DFT-r2SCAN gives trigonal Th2CN4 (P-3m1) a static dielectric constant of 17.6.

DFT-r2SCAN gives orthorhombic FeP4 (C2221) a static dielectric constant of 22.7.

DFT-r2SCAN gives K3Ta3O6(BO3)2 (P-62m) a static dielectric constant of 41.1.

r2SCAN+D4 predicts that alpha-HfNI has a static dielectric constant of 14.2.

DFT-HSE06 gives monoclinic Ti6Na2O13 (C2/m) a static dielectric constant of 37.2.

DFT-r2SCAN gives Li2B4O7 (I41cd) a static dielectric constant of 6.2. Experiment gives Li2B4O7 (I41cd) a static permittivity of 8.2 (single crystal, SAW substrate).

r2SCAN+rVV10 predicts that CdSiP2 (Pna21) has a static dielectric constant of 11.9.

HSE06+D3 predicts that 2H-GaSb has a static dielectric constant of 13.4. Experimentally, GaSb (F-43m) has a static permittivity of 15.7 (300 K).

DFT-r2SCAN gives trigonal La2NSeF (P3m1) a static dielectric constant of 17.3.

DFT-r2SCAN gives tetragonal LiBO2 (I-42d) a static dielectric constant of 7.7.

DFT-r2SCAN predicts that tetragonal ZnLi2Cl4 (I-42m) has a static dielectric constant of 4.5.

r2SCAN+rVV10 gives monoclinic TlLi3Cl6 (C2/m) a static dielectric constant of 10.8.

DFT-r2SCAN gives KTaW2O9 (P3m1) a static dielectric constant of 34.7.

DFT-r2SCAN gives tetragonal PaBO4 (I41/amd) a static dielectric constant of 30.3.

DFT-r2SCAN predicts that Sr3O2(O2) (Imm2) has a static dielectric constant of 13.4.

DFT-HSE06 predicts that rhombohedral ScAuO2 (R-3m) has a static dielectric constant of 12.6.

DFT-r2SCAN predicts that orthorhombic ordered Cs0.2Li0.8Cl (Amm2) has a static dielectric constant of 5.5.

r2SCAN+rVV10 gives rhombohedral SnAgCl3 (R3c) a static dielectric constant of 14.7.

DFT-r2SCAN predicts that KSbS2 (C2/c) has a static dielectric constant of 16.1.

DFT-r2SCAN gives Li4Al3Si3O12Cl (P-43n) a static dielectric constant of 5.1.

r2SCAN+rVV10 predicts that rhombohedral ScAuSe2 (R-3m) has a static dielectric constant of 12.5.

DFT-r2SCAN gives cubic perovskite CaCsF3 (Pm-3m) a static dielectric constant of 8.1.

r2SCAN+rVV10 gives trigonal TlRb2Cl3 (P-3m1) a static dielectric constant of 14.6.

r2SCAN+rVV10 gives Tl2SnAs2Se6 (P-3) a static dielectric constant of 18.2.